Relaxed structures from a DFT study of the aqueous equilibrium [Ce(H2O)8]³⁺ + C5H8NO2⁻ ⇌ [Ce(C5H8NO2)(H2O)7]²⁺ + H2O; ligand, in any protonation state: L-prolinate

They can include metastable forms and fragments. Learned potentials proposed many of the starting structures.

A dissolved species with 12 outer waters (5 C, 1 Ce, 46 H, 1 N and 21 O atoms, charge +2, doublet), relaxed in B3LYP-D4 in a continuum of water:
74
pbc="F F F"
Ce 0.234 0.098 0.244
O -2.667 -2.925 -1.555
C -2.175 -1.863 -1.084
O -0.932 -1.637 -1.043
C -3.131 -0.811 -0.539
C -3.903 -0.078 -1.658
C -4.255 1.257 -0.996
C -2.987 1.577 -0.198
N -2.445 0.256 0.233
H -3.849 -1.338 0.11
H -4.777 -0.652 -1.994
H -3.245 0.086 -2.526
H -5.112 1.126 -0.316
H -4.508 2.045 -1.721
H -2.249 2.085 -0.836
H -3.168 2.211 0.68
H -2.654 0.12 1.22
O 1.585 -2.123 -0.101
O 2.412 0.773 -1.14
O 0.476 2.646 0.187
O -0.662 -1.787 1.908
O -0.369 0.85 -2.174
O -0.619 1.231 2.49
O 2.274 0.054 1.923
H 2.52 0.212 -1.946
H -1.017 2.122 2.355
H 3.156 0.006 1.489
H 0.094 -2.004 2.509
H 2.466 -2.193 -0.537
H -0.169 3.221 0.655
H -0.238 0.137 -2.84
H -1.276 0.7 3.001
H 3.229 0.617 -0.618
H 0.963 -2.601 -0.673
H 0.158 1.612 -2.481
H 2.283 0.824 2.536
H -0.926 -2.641 1.491
H 0.698 3.058 -0.672
O 1.535 -2.062 3.498
H 2.064 -2.852 3.309
H 1.945 -1.341 2.962
O -1.469 -4.228 0.815
H -1.871 -4.035 -0.054
H -0.696 -4.778 0.612
O -2.281 -0.568 3.716
H -3.212 -0.533 3.45
H -1.843 -1.168 3.064
O 2.726 -0.823 -3.357
H 3.182 -0.421 -4.112
H 1.801 -1.011 -3.663
O 1.65 2.077 3.71
H 0.767 1.734 3.416
H 1.763 1.765 4.621
O 4.531 -0.168 0.382
H 4.564 -0.957 -0.208
H 5.436 0.171 0.453
O 0.118 -1.166 -4.035
H -0.281 -2.065 -3.884
H -0.085 -0.939 -4.955
O 4.014 -2.188 -1.383
H 3.655 -1.803 -2.219
H 4.435 -3.027 -1.621
O 0.797 4.723 3.65
H 1.215 3.831 3.707
H 1.456 5.284 3.214
O 1.443 3.015 -2.359
H 1.95 3.65 -2.885
H 2.082 2.35 -2.013
O -1.002 -3.609 -3.608
H -1.588 -3.464 -2.821
H -0.336 -4.249 -3.312
O -1.17 3.864 1.983
H -1.973 4.403 1.946
H -0.537 4.317 2.597

A dissolved species with 12 outer waters (5 C, 1 Ce, 48 H, 1 N and 22 O atoms, charge +2, doublet), relaxed in B3LYP-D4 in a continuum of water:
77
pbc="F F F"
Ce -0.271 0.037 0.103
O -0.032 0.01 -2.426
C -0.516 0.679 -3.388
O -1.749 0.727 -3.654
C 0.458 1.481 -4.255
C 1.529 0.579 -4.925
C 2.815 0.857 -4.132
C 2.66 2.326 -3.752
N 1.224 2.435 -3.407
H -0.129 2.019 -5.011
H 1.655 0.892 -5.972
H 1.243 -0.483 -4.926
H 2.857 0.237 -3.225
H 3.726 0.667 -4.717
H 2.917 2.977 -4.607
H 3.281 2.625 -2.894
H 0.88 3.385 -3.544
O 1.194 1.955 -0.783
O -2.291 -0.503 1.78
O 1.819 0.472 1.767
O 1.809 -1.333 -1.017
O -0.79 2.066 1.611
O -1.575 -1.951 -0.736
O -2.285 1.211 -0.948
O 0.31 -1.988 1.724
H 1.188 2.797 -0.282
H 1.14 2.165 -1.787
H -2.025 -0.132 2.659
H -2.348 -1.477 1.911
H 1.9 -0.337 2.294
H 2.604 0.481 1.171
H 1.5 -1.077 -1.907
H 2.6 -0.772 -0.85
H -0.182 2.825 1.451
H -1.703 2.452 1.632
H -2.089 -1.907 -1.58
H -1.425 -2.899 -0.525
H -3.162 1.069 -0.527
H -2.373 1.002 -1.901
H -0.545 -2.453 1.884
H 0.882 -2.663 1.292
O 3.528 0.681 -0.331
H 4.382 1.094 -0.525
H 2.819 1.309 -0.622
O -1.226 0.683 4.01
H -0.82 1.258 3.328
H -0.552 0.003 4.229
O -4.388 0.816 0.757
H -3.763 0.197 1.217
H -5.254 0.384 0.727
O 1.633 -3.782 0.111
H 1.838 -2.993 -0.449
H 2.472 -4.242 0.264
O -3.295 3.136 1.718
H -3.853 2.374 1.436
H -3.551 3.312 2.635
O -2.949 -1.668 -3.064
H -2.586 -0.777 -3.3
H -3.896 -1.525 -2.917
O 0.406 -1.556 4.447
H 1.284 -1.547 4.858
H 0.556 -1.736 3.489
O -2.138 -3.228 2.211
H -1.91 -3.546 3.118
H -1.88 -3.921 1.569
O -1.38 -3.661 4.817
H -0.687 -2.96 4.805
H -0.907 -4.479 5.032
O 1.116 3.986 1.1
H 1.675 3.738 1.879
H 0.932 4.934 1.174
O 2.386 2.799 3.177
H 3.351 2.861 3.25
H 2.215 1.922 2.76
O -1.011 -4.558 0.029
H -0.031 -4.459 0.014
H -1.217 -5.303 -0.555

A dissolved species with 12 outer waters (5 C, 1 Ce, 48 H, 1 N and 22 O atoms, charge +2, doublet), relaxed in B3LYP-D4 in a continuum of water:
77
pbc="F F F"
Ce -0.305 -0.543 1.058
O -0.293 -0.565 -1.522
C -0.717 0.257 -2.385
O -1.915 0.655 -2.443
C 0.309 0.871 -3.343
C 1.383 -0.113 -3.868
C 2.693 0.316 -3.181
C 2.486 1.812 -2.959
N 1.067 1.887 -2.557
H -0.233 1.346 -4.173
H 1.471 0.003 -4.958
H 1.12 -1.16 -3.663
H 2.814 -0.189 -2.211
H 3.583 0.099 -3.788
H 2.671 2.374 -3.893
H 3.128 2.232 -2.169
H 0.681 2.82 -2.701
O 0.978 1.456 0.09
O -2.329 -0.881 2.715
O 1.759 -0.349 2.639
O 1.615 -1.845 -0.25
O -0.491 1.317 2.893
O -1.924 -2.351 0.249
O -2.22 1.066 0.279
O 0.154 -2.809 2.307
H 0.859 2.356 0.474
H 0.993 1.601 -0.924
H -2.309 -0.116 3.311
H -3.158 -0.789 2.197
H 2.209 -1.213 2.765
H 2.438 0.217 2.208
H 1.372 -1.403 -1.086
H 2.559 -1.626 -0.055
H 0.385 1.603 3.193
H -0.966 2.134 2.608
H -2.538 -2.145 -0.494
H -1.625 -3.282 0.175
H -3.079 0.665 0.552
H -2.224 1.018 -0.706
H -0.18 -3.586 1.805
H 1.117 -2.963 2.402
O 0.74 4.002 1.162
H -0.227 3.942 1.368
H 0.834 4.716 0.514
O -4.431 -0.434 0.909
H -4.361 -0.812 -0.002
H -5.318 -0.054 0.987
O 4.173 -1.36 0.557
H 4.929 -1.467 -0.039
H 4.131 -0.403 0.789
O 1.55 -4.525 -0.887
H 2.324 -4.946 -0.484
H 1.632 -3.566 -0.659
O -3.966 4.795 2.647
H -4.519 4.3 3.272
H -4.583 5.087 1.957
O -1.813 3.37 1.697
H -2.107 2.67 1.069
H -2.615 3.85 2.014
O -3.687 -1.321 -1.555
H -4.181 -1.738 -2.298
H -3.114 -0.619 -1.943
O 2.961 -2.865 2.541
H 3.562 -2.485 1.861
H 3.525 -3.171 3.266
O 3.5 1.231 1.113
H 3.488 2.013 1.713
H 2.664 1.321 0.594
O -0.721 -4.778 0.55
H -1.054 -5.678 0.682
H 0.102 -4.85 -0.001
O 2.915 3.369 2.763
H 2.137 3.685 2.248
H 3.488 4.143 2.861
O -5.146 -2.539 -3.557
H -5.527 -1.911 -4.192
H -4.622 -3.147 -4.103
